First-principles data

crystal	system	method	remark	mean energy of the lowest majority-spin Ta d level in the conduction band (above the valence band edge) [eV]	bottom of the lowest majority-spin Ta d level in the conduction band (above the valence band edge) [eV]	top of the lowest majority-spin Ta d level in the conduction band (above the valence band edge) [eV]	filling of the lowest majority-spin Ta d level in the conduction band [%]	share on Ta of the lowest majority-spin Ta d level in the conduction band [%]
HfS2 (P-3m1) with Ta on 11.1% of the Hf sites (1.7×10²¹ cm⁻³)	bulk layered crystal, periodic array of neutral dopants, at the undoped r2SCAN+rVV10 lattice, no spin-orbit coupling	HSE06 on r²SCAN+rVV10 geometries	not checked against measurements; its carriers are neither clearly free nor bound	2.04	2.04	2.04	0.0	58